According to transition-state theory on rev-vdW-DF2//r²SCAN+rVV10, the reaction [C5HF6O2]* + Hf(NMe2)4 → NMe2* + [C5HF6O2]Hf(NMe2)3* (Hf(NMe2)4 = tetrakis(dimethylamido)hafnium) at a full inhibitor layer of hexafluoroacetylacetone (enol) (bound by Hhfac + OH* → C5HO2F6* + H2O; 2.5 per nm²) on amorphous HfO2 with 6.7 OH per nm² (1.19 nm² cell, gas at 10 Pa) (remark: not checked against measurements; from a constrained structure, not a true saddle; one patch of a glass that a learned potential made; the final products' energy is unknown; with estimated vibrations) has a log10(net TOF / s⁻¹) at 150 °C, without competing reactions of -45.2, a log10(net TOF / s⁻¹) at 250 °C, without competing reactions of -37.8 and a log10(net TOF / s⁻¹) at 350 °C, without competing reactions of -32.8.
At the PBE0-D3(BJ)/SMD//B3LYP-D4 level, HCl-induced Ge–N bond rupture in the oxidized germanium nitride surface model Ge(OH)3-NHGe(OH)3 under aqueous conditions (1 M pre-complexed etchant, +3 explicit H2O, associative route) (remark: this method missed its lab check) shows a largest free energy barrier at 25 °C measured from the reactants or any preceding minimum of 30.8 kJ mol⁻¹ and a log₁₀(k_TST/s⁻¹) per bond (25 °C, [preassociated etchant] = 1 M) of 7.4.
According to DD-RSH-CAM, Zn on Ga's site in GaAl7N8 (Cm) (an ordered alloy) (remark: a lower state may be missing; this method missed its lab check) has a (0/+) donor level above the valence band of 0.63 eV, a (0/+) donor level below the conduction band of 5.36 eV, a (-/0) acceptor level above the valence band of 1.45 eV and a (-/0) acceptor level below the conduction band of 4.54 eV.
At the rev-vdW-DF2//r²SCAN+rVV10 level, AlMe3 adsorbed on bare β-Si3N4(0001) (undissociated, 0.67 molecules/nm²) (remark: not checked against measurements; the surface is metastable, as it has a lower form; at best metastable, as a reacted form is lower in r2SCAN+rVV10) shows an adsorption energy referenced to ½ (AlMe3)2 of -2.17 eV.
At the harmonic transition-state theory on RPBE//rev-vdW-DF2 level, the Rh(211) surface reaction step RhCl(PF3)2(s) + BH2(s) → Rh(PF3)2(s) + BH2Cl(s), with (s) denoting an adsorbed surface species (remark: a bond is so stretched that an adsorbate may be little more than its pieces; the barrier may be far too high, as the path may not begin at the reactant's lowest pose; the path may not begin at the reactant's pose; only an estimate, as no saddle converged; further bonds break past the saddle) shows a log₁₀(k_1/s⁻¹), forward step, per site with θ = 1 for each adsorbed reactant, T = 200 °C of 3.5, a log₁₀(k_1/s⁻¹), forward step, per site with θ = 1 for each adsorbed reactant, T = 300 °C of 5.0 and a log₁₀(k_1/s⁻¹), forward step, per site with θ = 1 for each adsorbed reactant, T = 400 °C of 6.1.
At the HSE06+rVV10 on r²SCAN+rVV10 geometries level, Ag/1T-HfSe2 monolayer with one upper-face Se monovacancy (one Ag atom, no substrate) (remark: the same calculation in r2SCAN+rVV10 missed its lab check) shows an E_b at the lowest-energy site, relative to the free atom (positive = bound) of 3.14 eV, a transition-state energy for penetration relative to the free atom of -0.65 eV, a ΔE_min (ref. adatom on pristine sheet) of -1.72 eV and an energy at the top of the pass-through path measured from the adatom state on the pristine monolayer of 0.77 eV.
At the B2GP-PLYP-D3(BJ)//ωB97X-D3(BJ) level, the Ag(N2)⁺ + Cl + 2e⁻ channel in electron ionization of gaseous AgCl(N2) (remark: not checked against measurements) shows a minimum energy thermochemically required for the reaction at 0 K of 10.57 eV.
According to HSE06 on r²SCAN geometries, an O atom (bonded to 2 Ga and 1 Zn; 3.22 Å from the defect) at an O vacancy (charge 0; the missing O was bonded to 1 Ga and 3 Zn; nearest metals Zn at 1.5 Å, Zn at 1.6 Å, Zn at 1.6 Å, Ga at 2.7 Å and In at 3.5 Å) in amorphous 1:2:1 indium-gallium-zinc oxide (remark: such values missed their lab check; a learned potential made the glass) has a ¹⁷O quadrupolar coupling constant C_Q of 5.51 MHz.
According to DD-RSH-CAM, interstitial N in AlSb (F-43m) (remark: a lower state may be missing; spin-orbit coupling matters here, and is left out; this method missed its lab check) has a (-/0) acceptor level above the valence band of 0.78 eV, a (-/0) acceptor level below the conduction band of 1.01 eV, a (3-/-) transition level above the valence band of 1.07 eV and a (3-/-) transition level below the conduction band of 0.72 eV.
At the HSE06 (partly with r²SCAN force constants) + T-matrix and Boltzmann transport level, Au on Ga's site in beta-Ga2O3 (C2/m) (octahedral Ga site, charge +2, no free-carrier scattering, 1e20 defects/cm³, axes b < c < a) (remark: the same calculation in r2SCAN missed its lab check on dopants that give free carriers; the defect's scattering is probably a little low) shows a lattice thermal conductivity along the a axis at 300 K of 10.8 W/mK, a κ_L along b at 300 K of 16.8 W/mK and a lattice thermal conductivity κ_L along c* at 300 K of 14.3 W/mK.
At the HSE06 on r²SCAN+rVV10 geometries level, TiO2 (anatase, 8 f.u.) with Ti partially replaced by 1 Mg and 2 Ta (most stable ordering identified (Cm), optimized at zero stress) (remark: not checked against measurements) shows a theoretical bandgap of 3.69 eV.
At the LDA level, polar orthorhombic (Pca21) ZrO2 with La on 6.25% of the cation sites and Ta on 6.25% of the cation sites (stress-free, one quasi-random Zr28La2Ta2O64 cell, uniform polarization reversal with the polar and spacer layers swapping roles) (remark: the same calculation in r2SCAN+rVV10 missed its lab check; real films switch at far lower fields) shows a forward-switching intrinsic E_c, from the steepest gradient of the energy–polarization path of 7.8 MV/cm and an intrinsic coercive field for backward switching, from the steepest slope of the energy path of 9.0 MV/cm.
According to r²SCAN+rVV10, the band of the C-H stretch of CH3 bonded to N (one mode per cell) at the reacting site after the step O-H* + SiMe3(NMe2) → O-SiMe2(NMe2)* + CH4 on a-SiO2 (4.1 OH/nm²) (cell area 1.5 nm²) (remark: such values missed their lab check in r2SCAN+rVV10; one small patch, and a learned potential made the glass; noisy force constants; the product may have lower forms) has an ω_harm of 3062 cm-1, a Morse-corrected vibrational frequency of 2929 cm-1 and a ν̃_harm with H replaced by ²H of 2265 cm-1.
At the rev-vdW-DF2 level, cyclo[CH2CH2CHCHCH2CHCHCH] adsorbed on Cu(111) shows a closest C(ads)–Cu(surf) contact of 2.11 Å and a longest C-C bond length in the adsorbate of 1.54 Å.
At the r²SCAN on HSE06 geometries level, the O interstitial paired with substitutional Au in Si (silicon) (charge 0, spin 1/2, about Cs symmetry, nucleus: Au with 4 Si at 2.37 to 2.43 Å, part of the defect, 2.42 Å from the atom with the most spin) (remark: transition-metal guests' couplings missed their lab check) shows a ¹⁹⁷Au Fermi contact term a_iso of -52.5 MHz and a gold-197 anisotropic hf parameter b (A∥ = a + 2b) of 18.3 MHz.
At the r²SCAN level, a vacancy on the Ga sublattice paired with a Mn-on-Ga substitution in GaN (gallium(III) nitride) (spin-polarized, total moment 5 μB at charge state 0 and 4 μB at charge state -1) (remark: the spin is unsure; a lower electronic state was found; such barriers missed their lab check, and real ones can be far lower) shows a nonradiative electron capture barrier in the Marcus approximation, charge state 0 before capture of 0.73 eV, a classical hole capture barrier at charge -1 from the configuration coordinate diagram of 0.28 eV and a hole capture barrier from Marcus theory (initial charge state -1) of 0.24 eV.
According to ωB97M-V//ωB97X-D3(BJ), gaseous SiF2Br (name: bromodifluorosilyl radical) (remark: not checked against measurements) has an ionization energy without geometry relaxation of 9.63 eV, a VEA of 1.93 eV, an EA_ad of 2.88 eV and a vertical electron detachment energy of the anion of 3.63 eV.
At the optB88-vdW//rev-vdW-DF2 level, an adlayer of atomic Ni on Ni-terminated δ-Ni2Si(100) (axes b < a < c) (1.05 nm² cell) (remark: not checked against measurements; lies above a mixture of thinner and denser layers in rev-vdW-DF2) shows an average formation energy per adsorbate at a coverage of 7.6 nm⁻², relative to bulk Ni of 0.25 eV, an average formation energy per adsorbate at a coverage of 11.5 nm⁻², relative to bulk Ni of 0.30 eV, an average formation energy per adsorbate at a coverage of 13.4 nm⁻², relative to bulk Ni of 0.28 eV and an average formation energy per adsorbate at a coverage of 17.2 nm⁻², relative to bulk Ni of 0.23 eV.
At the r²SCAN level, an O atom (bonded to 2 In and 2 Ga; 2.58 Å from the defect) at an O vacancy holding one H (charge +1; as H on metal; the missing O was bonded to 1 In, 1 Ga and 1 Zn; nearest metals Ga at 2.0 Å, In at 2.3 Å, Zn at 2.5 Å, Ga at 2.8 Å and Ga at 3.2 Å) in amorphous InGaZnO4 (remark: not checked against measurements; a learned potential made the glass; without the cell's charged background, about 0.2 eV higher per unit of positive charge; with the core hole its sign may differ) shows an initial-state contribution to the O 1s binding energy shift from the average over O atoms in the defect-free film of 0.60 eV and an initial-state oxygen 1s core-electron binding energy minus that of the same atom without the defect of 0.10 eV.
According to ωB97M-V/SMD//B3LYP-D4, the reaction of the OH⁻ anion with Si(OH)2F–OSiH3 (model compound for SiO2) that cleaves the Si–O linkage in water (extra explicit waters: 2, etchant: 1 M, mechanism: associative) (remark: this method missed its lab check; the change with temperature is unreliable) has a largest free energy barrier at 80 °C measured from the reactants or any preceding minimum of 57.9 kJ mol⁻¹ and a log10 of the Eyring rate constant per bond (s⁻¹) at 80 °C and 1 M etchant of 4.3.
According to r²SCAN+rVV10, the reaction HfCl4 → HfCl3* + Cl* (dissociative adsorption) on bare TiN(100) (1.16 nm² cell) (remark: not checked against measurements) has an E_ads before reaction (negative = bound) of -3.68 eV.
At the rev-vdW-DF2//r²SCAN+rVV10 level, the reaction Hf(OtBu)4 → Hf(OtBu)3* + OtBu* (Hf(OtBu)4 = tetrakis(tert-butoxo)hafnium) at a full inhibitor layer of aniline (bound by aniline → C6H6N* + ½ H2; 1.9 per nm²), less one molecule per cell, on Ru(0001) (clean surface) (1.57 nm² supercell) (remark: not checked against measurements) shows an apparent barrier (transition state vs. separated reactants) of -0.48 eV, an E_a from the adsorbed state of 0.59 eV, a ΔE‡ shift of the TS level by the inhibitor (inhibited − uninhibited, best site on each) of 1.18 eV and a ΔE, separated reactants → adsorbed products of -1.15 eV.
According to PBEsol on rescaled r²SCAN geometries, a freestanding (110) thin film (t = 0.67 nm) of cubic W (tungsten) (Im-3m, #229) (3 atomic layers thick, top surface covered by an ordered chlorine overlayer at 7 atoms nm⁻²) has an electronic density of states D(E_F) per atom of the conducting material of 0.800 states/(eV atom).
At the LAK on r²SCAN geometries level, an In atom (bonded to 6 O; 2.73 Å from the defect) at interstitial H (charge -1; as a hydroxyl; nearest metals Zn at 2.3 Å, Zn at 2.5 Å, Zn at 2.7 Å, In at 2.7 Å and In at 2.8 Å) in amorphous 4:2:3 indium-gallium-zinc oxide (remark: such values missed their lab check, which had only other elements; a learned potential made the glass; it may ionize in a larger cell; metals trap two of the electrons, and in HSE06 such forms are almost never as stable as charge +1) shows a ¹¹⁵In quadrupole coupling C_Q (eQV_zz/h) of -161 MHz.